First-principles data

Co$_2$ScB$_2$ (1 0 3) (I4/mmm), spin-paired calculation
functional: r2SCAN
surface energy: 2.3 J/m2

Mn$_{16}$Ca$_7$SiAs$_{16}$ (0 1 0) (Cm)
functional: r2SCAN
surface energy: 0.9 J/m2

Cr5B3 (I4/mcm), (110) surface, no spin
functional: r2SCAN
surface energy: 3.9 J/m2

Co2FeAl (P4/mmm), (103) surface
functional: r2SCAN
surface energy: 2.6 J/m2

ZnCuNaSiS$_4$ (1 0 1) (I-4)
functional: r2SCAN
remark: may be polar
surface energy: 0.4 J/m2

C15b Laves phase Ni$_4$MgCa (1 1 0)
functional: r2SCAN
surface energy: 1.5 J/m2

B$_4$AsP$_3$ (1 1 0) (I-42m)
functional: r2SCAN
surface energy: 1.9 J/m2

AlCuPd$_2$ (1 0 1) (I4/mmm)
functional: r2SCAN
surface energy: 1.8 J/m2

α-quartz beryllium fluoride (11-20) (P3$_1$21)
functional: r2SCAN+rVV10
surface energy: 1.0 J/m2

Ca$_9$As$_2$Se$_6$ (1 3 0) (Cmcm)
functional: r2SCAN
surface energy: 0.5 J/m2

IrMg$_2$O$_4$ (1 1 0) (Imma)
functional: r2SCAN
remark: may be polar
surface energy: 1.6 J/m2

Pt$_6$Rh$_{29}$Ta$_5$ (0001) (P-6m2)
functional: PBEsol
surface energy: 1.8 J/m2

Zn$_7$Pd$_{16}$Zr$_6$ (1 1 1) (Fm-3m)
functional: r2SCAN
surface energy: 1.6 J/m2

(201)-oriented monoclinic LiGdAg3Ir3(SO4)8 surface (C2, No. 5)
functional: r2SCAN
surface energy: 0.4 J/m2

TaMgAs$_2$ (21-30) (P6$_3$/mmc)
functional: r2SCAN
surface energy: 1.1 J/m2

Al$_3$SbTe$_6$ (11-20) (P-31c)
functional: r2SCAN
surface energy: 0.2 J/m2